formula	symmetry	method	result
K4Ce3AgS8	R-3m	r2SCAN+rVV10	m(Ce) 0.40 Bohr magnetons
SrYGa3O7	Cmm2	r2SCAN meta-GGA	mean Bader effective charge QB of Sr 1.66 e; mean Bader effective charge QB of Y 2.31 e; mean Bader effective charge QB of Ga 1.89 e; mean Bader effective charge QB of O -1.38 e